Calculated properties

- amorphous SiO2 with 4.1×10¹⁴ OH/cm², reaction C5H13O3Si* + H* → C5H14O3Si at a full inhibitor layer of trimethoxy(propyl)silane (bound by Si(nPr)(OMe)3 + H* → SiC5H13O2* + CH4O; 2.8 per nm²), in-plane cell area 1.45 nm²: r2SCAN+rVV10 (remark: one patch of a glass that a learned potential made; the slab has a lower form) Bader charge of the reacting Si atom at the transition state 3.33 e, Bader charge of the reacting H atom at the transition state 0.64 e